| Crystal | Space group | Case | Functional | Result |
|---|---|---|---|---|
| AlBAs2 | P-4m2 | +1% biaxial strain in the (001) plane, other dimensions held | r²SCAN | mean distance to the nearest neighbour 2.239 Å; shortest distance from B to its first shell of neighbours 2.180 Å; longest distance from B to its first shell of neighbours 2.180 Å |
| La2BiO2 | I4/mmm | +3.38% shear strain between [001] and [100] | r²SCAN | mean distance to the nearest neighbour 2.627 Å; shortest distance from O to its first shell of neighbours 2.369 Å; longest distance from O to its first shell of neighbours 2.376 Å |
| B3 BeTe | - | sheared by +2.25% between the [110] and [001] axes | r²SCAN | mean distance to the nearest neighbour 2.438 Å; shortest distance from Te to its first shell of neighbours 2.438 Å; longest distance from Te to its first shell of neighbours 2.467 Å |
| AlSc2InSb4 | #160 | keeping the InGa2AlSb4 lattice | r²SCAN | mean distance to the nearest neighbour 2.683 Å; mean distance from the Sc site to its 4 nearest neighbours 2.735 Å |
| Rb3Br2Cl | Cmcm | on the lattice of Cs3Br2Cl | r²SCAN | mean distance to the nearest neighbour 3.563 Å; mean distance from the Rb site to its 6 nearest neighbours 3.608 Å |
| KInSe | Cmcm | on the lattice of KAuSe | r²SCAN | mean distance to the nearest neighbour 2.937 Å; mean distance from the In site to its 2 nearest neighbours 2.973 Å |
| TaRb2SBr5 | #107 | keeping the Cs2TaSBr5 lattice | r²SCAN | mean distance to the nearest neighbour 2.782 Å; mean distance from the Rb site to its 12 nearest neighbours 3.833 Å |
| BaCaSr4In2O2 | I4/mmm | +3.38% shear strain between [001] and [100] | r²SCAN | mean distance to the nearest neighbour 2.780 Å; shortest distance from Sr to its first shell of neighbours 2.582 Å; longest distance from Sr to its first shell of neighbours 2.592 Å |